Simulation summary

orthorhombic Ca2 Ni2 O5 (Pbam, No. 55) | r2SCAN+U | nearest-neighbour Ni–O distance 1.85 angstrom | nearest-neighbour Ca–O distance 2.38 angstrom
triclinic C$_{20}$H$_{13}$N$_3$OS (P$\bar{1}$, No. 2) | r2SCAN+rVV10 | nearest-neighbour C–H distance 1.08 angstrom | nearest-neighbour spacing d(C–C) 1.21 angstrom | nearest-neighbour C–N distance 1.33 angstrom | nearest-neighbour C–O distance 1.36 angstrom | nearest-neighbour N–S distance 1.61 angstrom
C16H10F4I2N6O2 (P-1) | r2SCAN+rVV10 | nearest-neighbour H–N distance 1.01 angstrom | nearest-neighbour C–H distance 1.08 angstrom | nearest-neighbour C–O distance 1.24 angstrom | nearest-neighbour C–N distance 1.33 angstrom | nearest-neighbour C–F distance 1.34 angstrom | nearest-neighbour spacing d(C–C) 1.39 angstrom
orthorhombic Ga1 Ge1 Sc1 (Cmcm, No. 63) | DFT (r2SCAN) | nearest-neighbour spacing d(Ge–Ge) 2.70 angstrom | nearest-neighbour spacing d(Ga–Ga) 2.75 angstrom | nearest-neighbour Sc–Ge distance 2.77 angstrom
orthorhombic Pd5 Zr1 (Cmmm, No. 65) | DFT (r2SCAN) | nearest-neighbour spacing d(Pd–Pd) 2.78 angstrom | nearest-neighbour Zr–Pd distance 2.78 angstrom
BaSr2PbI8 (P2/m) | r2SCAN+rVV10 | nearest-neighbour Pb–I distance 3.21 angstrom | nearest-neighbour Sr–I distance 3.27 angstrom | nearest-neighbour Ba–I distance 3.41 angstrom
monoclinic Ir2 Sc1 Ta1 (Pm, No. 6) | DFT (r2SCAN) | nearest-neighbour Ta–Ir distance 2.65 angstrom | nearest-neighbour Sc–Ir distance 2.72 angstrom
MgPdCuZn (F-43m) | DFT (r2SCAN) | nearest-neighbour Mg–Cu distance 2.64 angstrom | nearest-neighbour Mg–Pd distance 2.64 angstrom | nearest-neighbour Pd–Zn distance 2.64 angstrom
tetragonal B4 Ca1 Ni4 (P4$_2$/n, No. 86) | DFT (r2SCAN) | nearest-neighbour spacing d(B–B) 1.73 angstrom | nearest-neighbour Ni–B distance 1.99 angstrom | nearest-neighbour Ca–B distance 2.76 angstrom
monoclinic Ag2 F6 Sn1 (P2$_1$/c, No. 14) | DFT (r2SCAN) | nearest-neighbour Sn–F distance 1.97 angstrom | nearest-neighbour Ag–F distance 2.41 angstrom
orthorhombic Cr1 Hf1 W1 (Imma, No. 74) | DFT (r2SCAN) | nearest-neighbour spacing d(Cr–Cr) 2.57 angstrom | nearest-neighbour W–Cr distance 2.60 angstrom | nearest-neighbour Hf–Cr distance 3.02 angstrom
monoclinic C1 Sc6 Se5 (C2/m, No. 12) | DFT (r2SCAN) | nearest-neighbour Sc–C distance 2.32 angstrom | nearest-neighbour Sc–Se distance 2.69 angstrom